Calculated properties

According to r2SCAN+rVV10, a nonpolar o-phase (Pbcn) Hf0.5Zr0.5O2 (111) film with 4 layers of metal ions and vacuum on both sides (indices based on a 4.9 × 5.7 × 5.2 Å unit cell, layered Hf/Zr ordering, bare surfaces) (remark: not checked against measurements; it may have no barrier to the lower form; only metastable) has a ⟨d_M–O⟩ for μ_2-O at the higher-E_vac surface of 1.98 Å, an avg. O Bader charge (bound to 2 cations, higher-E_vac face) of -1.26 e, a ⟨d_M–O⟩ for μ_3-O at the higher-E_vac surface of 2.13 Å and an avg. O Bader charge (bound to 3 cations, higher-E_vac face) of -1.36 e. According to r2SCAN+rVV10, a freestanding HfO2 membrane with (110) faces and 4 cation layers, derived from the tetragonal P42/nmc polymorph (indexed with a = 3.6 Å, b = 3.6 Å, c = 5.2 Å, slab cell relaxed in plane at fixed symmetry, per-area values normalized to the as-cut area, no adsorbates) (remark: not checked against measurements; keeps its phase only while its symmetry is held) has a mean cation–O bond length for 2-coordinate O at the surface of 2.02 Å, a mean Bader charge q_B of μ_2-O at the surface of -1.27 e, a mean cation–O bond length for 4-coordinate O at the surface of 2.22 Å and a mean Bader charge q_B of μ_4-O at the surface of -1.32 e. According to r2SCAN+rVV10, a free-standing (001) film of 6 cation layers cut from antipolar orthorhombic (Pbca) ZrO2 (indexed on a 10.1 × 5.3 × 5.1 Å cell, at +3% biaxial strain, bare) (remark: not checked against measurements) has a mean cation–O bond length for 2-coordinate O at the surface of 1.98 Å, a mean Bader charge q_B of μ_2-O at the surface of -1.24 e, a mean cation–O bond length for 3-coordinate O at the surface of 2.12 Å and a mean Bader charge q_B of μ_3-O at the surface of -1.31 e.